Formula; Symmetry; System; Method; Remark; Result
rhombohedral LaRbSe2; R-3m; (11-20) facet, d_slab = 8.8 Å; HSE06 hybrid DFT; -; surface energy 0.5 J/m2
monoclinic Nb2FeS6; C2/m; 2D sheet, layer number N = 1; r2SCAN meta-GGA; -; "density of states within about 0.2 eV of the Fermi level 0.179 states/eV per atom; spin polarisation near the Fermi level -12.28 %; largest spin moment on one atom 2.533 μB"
orthorhombic MoTa; Pmmm; (0 0 1) facet, d_slab = 11.4 Å; DFT-LDA; -; work function 4.6 eV
monoclinic AlIn2P2As; Cm; neutral P vacancy (site 3 of 4), pure-element reservoirs, 36-atom supercell; r2SCAN meta-GGA; doubtful; formation energy 2.9 eV